Calculated properties

Compound; Symmetry; Case; measured; Functional; Remark; Result
4H-SnS₂; -; 2D sheet, 2 monolayers; -; MACE-MPA-0+D3(BJ) (machine-learned potential); -; cleaving energy 0.37 J m-2
Ga₄TeSe₂S; #156; neutral gallium-on-tellurium antisite, calculated in a cell of 32 atoms; -; PBE+D3(BJ); -; "mean outward displacement of first-shell atoms from the defect site -0.206 Å; maximum host-atom displacement 0.272 Å"
PbSn3O8; Cmmm; -; -; r2SCAN+D3(BJ); -; calculated band gap 0.72 eV
antifluorite Be₂B(111) surface; -; 10.6 Å slab; -; PBEsol+D3(BJ); -; DOS within ~0.2 eV of EF 0.318 states/eV per atom
α-GeTe(11-20) surface; #160; 4.2 Å slab; GeTe (R3m): electron affinity = 4.2 eV (2e+20 carriers per cm³, from Al-Al2O3-GeTe junction, tunnelling); RPBE; -; CBM depth below vacuum 3.94 eV
RuNbO₄; #65; -; -; GGA-PBEsol; -; "DOS within ~0.4 eV of EF 0.651 states/eV per atom; spin polarization near EF -7.77 %; highest spin moment of any atom 0.132 Bohr magnetons"
MgAl(11-20) surface; #166; 9.1 Å slab; -; DFT-LDA; doubtful; DOS within ~0.2 eV of EF 0.465 states/eV per atom
TlAlBr₄; #2; -; -; B3LYP; -; calculated band gap 3.83 eV
α-KHF₂(100) surface; #140; 5.6 Å slab; -; DFT-LDA; -; ionization energy 8.79 eV
Hg₅In₂Te₈; #119; silver at the mercury position (site 1 of 2), 1/10 substitution; -; GGA-PBE; doubtful: it includes the strain energy of another functional's geometry; substitution energy E_sub 0.96 eV
Si3GeO8; P3m1; -; -; GGA-PBE; doubtful: it includes the strain energy of another functional's geometry; mixing energy relative to SiO₂ and GeO₂ in the P63/mmc structure 11.98 meV/atom
WMoSi₄(010) surface; #65; 11.8 Å slab; -; GGA-PBE; -; "average nearest-neighbor distance 2.566 Å; slab thickness d between the centres of the outermost atoms 10.32 Å; shortest interatomic distance d_min 2.522 Å"
HfSnO₄(001) surface; #13; 7.9 Å slab; -; GGA-PBE; -; CBM depth below vacuum 3.80 eV
Ni₂ZnGa(110) surface; #123; 8.1 Å slab; -; r²SCAN; -; calculated band gap 0.00 eV
ScAlN₂; #8; -; -; GGA-PBEsol; -; volume per atom 9.9 Å³/atom
Ca₂WMoO₈; #5; nitrogen at the oxygen position (site 1 of 4), N doping level: 6.25%; -; GGA-PBE; -; "total magnetization of the cell 1 Bohr magnetons; highest spin moment of any atom 0.501 Bohr magnetons"